Calculated properties

| Crystal | System | Method | Remark | Energy with respect to surface-adsorbed F [eV] |
|---|---|---|---|---|
| atomic fluorine incorporated interstitially just below the Al-terminated (110) facet of Al$_{3}$Ti | the most weakly bound atom of an adsorbed layer of 5.7 F atoms/nm² (4 per cell), with the others left on the surface, most stable site up to 2.15 Å deep | RPBE on rescaled rev-vdW-DF2 geometries | the same calculation in rev-vdW-DF2 missed its lab check on pure metals | 1.77 |